Calculated properties

Compound & Symmetry & System & Functional & Remark & Result \\
\hline
adsorbate-free α-Al$_{2}$O$_{3}$(1$\bar{1}$02) & - & ordered monolayer of C6H6O (R-OH → RO* + H*, R = phenyl, H* on a surface anion), coverage 4.11 molecules nm⁻², 2 per surface cell & rev-vdW-DF2 & this kind of calculation missed its lab check; such changes were mostly too negative & work function change upon coating (vacuum level shift, no band bending) -0.21 eV \\
N-on-O substitution close to the Al$_{2}$O$_{3}$/GaN(0001) heterointerface & - & a-Al$_{2}$O$_{3}$ on Ga-face GaN(0001), interface 1, 1.1 Å into the a-Al$_{2}$O$_{3}$, 2 Al + 1 Ga neighbours & TASK & one site in one model; the same calculation in HSE06 missed its lab check & 0/-1 CTL relative to the GaN VBM 1.02 eV \\
gaseous S(OH)(OtBu)⁻ & - & doublet, rearranged, anion of: (tert-butoxo)(hydroxo)sulfur & ωB97X-D3(BJ) & - & charge on the S atom from Hirshfeld population analysis (HPA) -0.35 e; Hirshfeld spin population on the S atom 0.63 \\
Rh(111) with no preadsorbed species & - & band of the rock of CH3 bonded to two Rh (the higher in wavenumber of 2 such; one mode per cell) at the reacting site before the step Me* + H* → CH4 (earlier: CH4 dissociates at a bond to H), lateral cell size 1.0 nm² & rev-vdW-DF2 & such values missed their lab check in r2SCAN+rVV10 & harmonic vibrational frequency 681 cm⁻¹ \\
gaseous Al(OAc) & - & name: (acetato)aluminium & binary-encounter-Bethe (BEB) theory on G0W0 levels//ωB97X-D3(BJ) & not checked against measurements & total electron ionization cross section at 10 eV 0.484 Å²; total electron ionization cross section at 12 eV 1.03 Å²; total electron ionization cross section at 15 eV 2.11 Å²; total electron ionization cross section at 20 eV 4.30 Å²; total electron ionization cross section at 30 eV 7.53 Å²; total electron ionization cross section at 50 eV 10.2 Å² \\
MgCl$_{2}$ surface with (10$\bar{1}$4) orientation & - & reaction Mg(SCH3)* + Cl* + CH3SH(g) → Mg(SCH3)2* + HCl(g) at a top Mg atom (originally bonded to 5 Cl), lateral cell area of 1.56 nm² & rev-vdW-DF2//r2SCAN+rVV10 & not checked against measurements & reaction energy for uptake of the ligand 0.65 eV \\
Ga-Zn-O in the amorphous phase (Ga:Zn at. ratio 1:1) & - & Zn atom (bonded to 5 O; to 4 O without the defect; 2.64 Å from the defect) at interstitial H (charge -1; as a hydroxyl; nearest metals Zn at 2.4 Å, Ga at 2.4 Å, Zn at 2.4 Å, Zn at 2.6 Å and Ga at 3.2 Å) & DFT-r2SCAN & such values missed their lab check; a learned potential made the glass; metals trap two of the electrons; includes a lasting rearrangement of the glass; the sign means little, as η is near 1 & ⁶⁷Zn NQCC (C_Q) 15.4 MHz; η (EFG) 0.93 \\
amorphous HfSiO$_{4}$ network & - & reaction Si-O + NH3 → Si-NH2 + H-O of one molecule with one Si-O bond, single site chosen for a low-energy product: bond length 1.59 Å, Si under attack bound to 4 O, departing O bound to 1 Si and 1 Hf with a bond angle of 103° & r2SCAN on r2SCAN+rVV10 geometries & the same calculation in r2SCAN+rVV10 missed its lab check on reaction energies; a learned potential made the glass; other bonds change too; the search is unsure in glasses with a metal & ΔE$_{rxn}$ (vs. free molecule + empty glass, negative = favourable) -0.35 eV \\
Ar at a Σ = 19 (116)[1$\bar{1}$0] symmetric tilt GB in body-centred cubic Mo & - & solute on the Mo site 2.4 Å away from the interface plane, boundary area of 0.61 nm² per solute atom & DFT-r2SCAN & this method missed its lab check & E$_{seg}$ vs. substitutional solute in bulk Mo (E$_{seg}$ < 0: segregation favored) -2.35 eV \\
Ge(111), with one H on each top Ge atom & - & etch step (*Ge)3Ge• + BCl3(g) → (*Ge)3GeCl + BCl2(g) (the dangling bond taking Cl from BCl3), 1.25 nm² cell & HSE06-D3(BJ)//r2SCAN+rVV10 & not checked against measurements & relative energy of the separated products (separated reactants = 0) 1.24 eV; reaction energy before product desorption (relative to isolated reactants) 0.92 eV; energy required to desorb the volatile reaction product 0.32 eV \\
amorphous oxide with a metal composition of In:Ga:Zn = 1:4:1 & - & O atom (neighbours Ga at 1.85 Å (which has 4 O), Ga at 1.88 Å (4 O), Ga at 1.89 Å (5 O); 3.83 Å from the defect) at an O vacancy (charge +2; the missing O was bonded to 1 In and 2 Ga; nearest metals Ga at 2.1 Å, In at 2.1 Å, Ga at 2.6 Å, Ga at 3.0 Å and In at 3.5 Å) & HSE06 ΔSCF on r2SCAN geometries & not checked against measurements; a learned potential made the glass; without the cell's charged background, about 0.2 eV higher per unit of positive charge & XPS chemical shift ΔE$_{b}$ of the O 1s level relative to its mean in the defect-free film 0.66 eV \\
hydroxylated monoclinic HfO$_{2}$($\bar{1}$11) slab carrying 2.3 terminal OH groups, 2.3 bridging OH groups and 2.3 H$_{2}$O molecules per square nanometer of surface & - & surface Hf atom (bonded to 6 O, and to N of the adsorbate; 1.9 Å below the adsorbate-free surface's top heavy atom) beside the adsorbed product of the step O-H* + SiH(NMe2)3 → O-SiH(NMe2)2* + HNMe2, at a coverage of 0.76/nm² & r2SCAN on r2SCAN+rVV10 geometries & the product may have lower forms & Q$_{Bader}$ of Hf (ground state) 2.66 e; net Bader charge of the core-ionized hafnium atom, core-hole charge included 2.77 e \\
a single Zn adatom on Nb(110) & - & - & DFT-PBEsol & the same calculation in r2SCAN+rVV10 missed its lab check on barriers & minimum activation energy for surface diffusion by hopping 0.156 eV \\
hydroxylated ($\bar{1}$11) face of monoclinic-phase ZrO$_{2}$ bearing 4.5 bridging OH groups per square nanometer & - & surface Zr atom (bonded to 6 O, and to F of the adsorbate; 1.5 Å below the adsorbate-free surface's top heavy atom; one of 2 alike) beside intact adsorbed SiF4, at a coverage of 0.75/nm² & HSE06 ΔSCF on r2SCAN+rVV10 geometries & its lab check passed, but had no case like this; a bond of the surface opens; less sure for a transition metal in a compound & E$_{B}$(Zr 3d5/2) − E$_{B}$(substrate Zr 3d5/2) 0.21 eV \\
(111) facet of MgO, hydroxylated to 13.1 bridging OH per nm² & - & surface O atom (bonded to H and 3 Mg, and to Zr of the adsorbate; donating an H bond to Cl; 0.2 Å above the adsorbate-free surface's top heavy atom; one of 3 alike) beside intact adsorbed ZrCl4, at a coverage of 1.09/nm² & PBEsol ΔSCF on r2SCAN+rVV10 geometries & its lab check passed, but had no case like this & O 1s core-level binding energy (CLBE, from the surface's pre-adsorption vacuum level, aligned to one measured peak) 534.31 eV; E$_{B}$(O 1s) − E$_{B}$(substrate O 1s) 1.95 eV \\
C on Si's site near the interface of nitrided SiO2 on the polar faces of 4H-SiC & - & 0.9 Å into the amorphous SiO2 from interface 2, the C face, (000-1), of 4H-SiC against nitrided SiO2, at a site bonded to 1 C + 3 O & DFT-r2SCAN & one site in one model; includes a wider rearrangement of the stack; not converged with the cell's size; its depth differs with its charge; the same calculation in HSE06 missed its lab check & effective electron correlation energy, U_eff, of the defect in charge state +1 -0.30 eV \\
wz-AlN:Li,P with 16.7% Li and 16.7% P as percentages of all cation sites & - & zero stress, one Al$_{32}$Li$_{8}$P$_{8}$N$_{48}$ SQS supercell, best unconstrained minimum-energy path found for switching 48 f.u. & HSE06 on r2SCAN+rVV10 geometries & not checked against measurements; the saddle is unconfirmed; may be too low & energy barrier for polarization reversal 44.5 meV per formula unit \\
the reaction Ti(N(CH3)2)2Cl2* → Ti(CH3NCH2)(N(CH3)2)Cl2* + H* on Al-terminated γ-TiAl(110) precovered with 3.7 N(CH3)2 per nm² & - & 1.37 nm² cell & harmonic transition-state theory on RPBE//rev-vdW-DF2 & may include the slab's own magnetism; the program warned about an electronic state; no saddle was found on the path; may be too fast, as any rise to the separated fragments isn't counted; the reactant is unbound in this method, so this means little & log10 of the forward rate constant in s⁻¹ at 200 °C -2.0; log10 of the forward rate constant in s⁻¹ at 300 °C 0.8; log10 of the forward rate constant in s⁻¹ at 400 °C 2.9 \\
SiH$_{3}$CH$_{3}$* → SiH$_{2}$CH$_{3}$* + H* on Ru/Si-terminated RuSi(110) (CsCl-type) with 13.4 O per nm² already adsorbed & - & simulation cell of 0.97 nm² in the surface plane & rev-vdW-DF2 & this method missed its lab check on clean surfaces' barriers; the layer has a lower arrangement that the search missed; the surface itself rearranges; counts from the reactant's rearranged layer; the top may be too high, as its layer is in a higher form than the reactant's; may include a further rebuilding of the surface; the barrier may be too low, as DFT didn't follow the whole path & transition-state energy referenced to the vapor-phase reactant 1.11 eV \\
Ru-site In in amorphous Ru$_{50}$Ti$_{50}$ & - & averaged over the different sites & PBEsol on r2SCAN geometries & not checked against measurements; a learned potential made the glass; sites were chosen for an easy hop of the host's atom & vacancy binding energy, E$_{b}$, with a neighbouring Ru vacancy (positive if attractive) 0.19 eV \\
amorphous In-Ga oxide (In:Ga = 1:2) & - & In atom (with a share of the trapped electrons; neighbours O at 2.08, 2.15, 2.37 and 2.37 Å; nearest metal In at 2.86 Å; 4.79 Å from the defect) at interstitial H (charge -1; as a hydroxyl; nearest metals Ga at 2.5 Å, Ga at 2.5 Å, Ga at 2.5 Å, Ga at 2.6 Å and In at 2.8 Å) & HSE06 on r2SCAN geometries & such values missed their lab check, which had only other elements; a learned potential made the glass; metals trap two of the electrons, and in HSE06 such forms are almost never as stable as charge +1; includes a lasting rearrangement of the glass & ¹¹⁵In quadrupole coupling C_Q (eQV_zz/h) -364 MHz; η (EFG) 0.39 \\
gas-phase dissociative electron attachment e⁻ + SnH(OMe)3 → SnH(OMe)2 + OCH3⁻ & - & - & CCSD(T)//ωB97X-D3(BJ) & not checked against measurements & 0 K thermochemical threshold energy 1.88 eV \\
ferroelectric LiNbO$_{3}$ & R3c & $\mathrm{Ag_{Nb}}$ & r2SCAN with HSE06 band edges & less sure for a partly filled d or f shell; a charge may not be stable; the host's gap is unsure & transition level ε(0/1−) measured from the VBM 1.86 eV; transition level ε(0/1−) measured down from the CBM 3.17 eV; transition level ε(1−/2−) measured from the VBM 2.07 eV; transition level ε(1−/2−) measured down from the CBM 2.96 eV \\
perovskite modification of KNbO$_{3}$ & - & R3m film in (110) orientation, strained 0% along both in-plane directions, a ≤ b in the pseudocubic basis & DFT (LDA) & the same calculation in PBEsol on the r2SCAN+rVV10 structure missed its lab check; one mode may be slightly unstable & aa component of the electronic dielectric tensor 5.78; high-frequency dielectric constant along b 5.78; electronic (ion-clamped) permittivity along c 5.78 \\
amorphous oxide with a metal composition of In:Ga:Zn = 2:3:1 & - & O atom (neighbours Ga at 1.88 Å (which has 4 O), In at 2.05 Å (5 O), In at 2.36 Å (7 O), In at 2.44 Å (6 O); 2.31 Å from the defect) at an O vacancy (charge +2; the missing O was bonded to 3 In and 1 Ga; nearest metals In at 2.4 Å, In at 2.4 Å, In at 2.5 Å, Ga at 2.6 Å and Ga at 2.6 Å), broadening width 1 eV, energies corrected to reproduce the experimental peak in ZnO & LAK with a full core hole on r2SCAN geometries & such values missed their lab check; a learned potential made the glass; includes a lasting rearrangement of the glass & X-ray absorption onset E$_{onset}$ at the O K edge (0.25 Mb criterion) 531.80 eV; O K-edge absorption centroid position in the 528–548 eV window 538.39 eV; photon energy of the 1st of 4 absorption maxima at the oxygen K edge 533.6 eV; absorption peak position E$_{peak}$ at the O K edge (peak 2 of 4) 536.4 eV; O K-edge absorption peak energy (3rd of 4 peaks) 539.0 eV; location of the 4th of 4 maxima in the O K-edge absorption cross-section 543.8 eV \\
clean wz-ZnO(10$\bar{1}$0) surface & - & surface Zn atom (bonded to 2 O, and to 2 F of the adsorbate; 0.2 Å above the adsorbate-free surface's top heavy atom) beside intact adsorbed MoF6, at a coverage of 0.75/nm² & r2SCAN ΔSCF on r2SCAN+rVV10 geometries & its lab check passed, but had no case like this; at best metastable, as a reacted form is lower; a bond of the surface opens & E$_{B}$(Zn 2p3/2) − E$_{B}$(substrate Zn 2p3/2) 0.99 eV; initial-state contribution to the substrate-referenced zinc 2p3/2 binding-energy shift 0.50 eV; Zn 2p3/2 final-state shift vs. the substrate line 0.49 eV \\
NiSi & Pnma & one excess Si atom, in a Ni site, the original Ni pushed off it & r2SCAN + dilute-defect thermodynamics & not checked against measurements & low-T effective defect formation energy, E$_{f}$^eff, for the on-stoichiometry crystal 3.05 eV \\
GaN & - & ($\mathrm{S_{N}}$ + $\mathrm{V_{N}}$) complex, N↑ − N↓ equivalent to 1 μB at q = +1 and 0 μB at q = 0 & DFT-HSE06 & such values missed their lab check & ΔE$_{rel}$ at q = +1, initial geometry q = 0 0.70 eV; Huang–Rhys factor in charge state +1, starting from the geometry of charge state 0 24; 1D effective phonon energy ħΩ, charge +1, +1/0 CCD 25 meV; ΔE$_{rel}$ at q = 0, initial geometry q = +1 0.70 eV; Huang–Rhys factor in charge state 0, starting from the geometry of charge state +1 21; 1D effective phonon energy ħΩ, charge 0, +1/0 CCD 28 meV \\
Si$_{2}$N$_{2}$O (amorphous, surface groups per nm²: 1.7 NH$_{2}$, 3.4 OH, 3.4 NH) & - & etch step (*N)(*O)2SiF + H2O(g) → (*O)2SiF(OH) + *NH (H2O breaking the Si-N back bond), at the Si initially bonded to F (1.59 Å), O (1.62 Å), O (1.62 Å) and N (1.70 Å), breaking its 1.70 Å bond, 1.18 nm² cell & r2SCAN+rVV10 & not checked against measurements; its edge-sharing tetrahedra may be unusually reactive; one patch of a glass that a learned potential made; one site of one small amorphous model; the path runs on past a lower adduct; the surface is metastable, as it has a lower form & E(product) − E(separated reactants) -0.33 eV \\
reaction Ru(C6H6)(chd)* + O* → Ru(C6H6)* + cyclo[CH(O)CH2CH2CHCHCH]* on Ru(10-15) & - & chd: 1,3-cyclohexadiene & harmonic transition-state theory on RPBE//rev-vdW-DF2 & an adsorbate's ring lies on the surface, and has nearly left its metal; only an estimate, as no saddle converged & base-10 logarithm of the per-site forward rate constant in s⁻¹ at 200 °C and unit coverages -5.8; base-10 logarithm of the per-site forward rate constant in s⁻¹ at 300 °C and unit coverages -2.4; base-10 logarithm of the per-site forward rate constant in s⁻¹ at 400 °C and unit coverages 0.1 \\
uncovered (0001) surface of the hexagonal phase of La$_{2}$O$_{3}$ & - & ordered monolayer of the alcohol C4H10O (R-OH → RO* + H*, R = butyl, H* on a surface anion) & rev-vdW-DF2 & not checked against measurements; a small difference, which magnifies errors; at one density or more, includes a rearrangement of the surface & differential reaction energy per molecule from 2.99 to 3.74 molecules/nm² (negative = favorable) -1.6 eV; differential reaction energy per molecule from 3.74 to 4.99 molecules/nm² (negative = favorable) -1.4 eV \\
Pd & Fm-3m & Ar trapped at a vacancy, vacancies in equilibrium, under 1 bar of Ar, if no compound forms & RPBE on rescaled r2SCAN geometries & not checked against measurements; run without spin, though r2SCAN would give the crystal moments & common logarithm of the equilibrium Ar-to-host atom ratio in solid solution at 100 °C -71.3; common logarithm of the equilibrium Ar-to-host atom ratio in solid solution at 400 °C -42.4; common logarithm of the equilibrium Ar-to-host atom ratio in solid solution at 800 °C -29.0 \\